Calculated properties

1. MgY3N in Pm-3m: LDA V/N 21.7 A^3/atom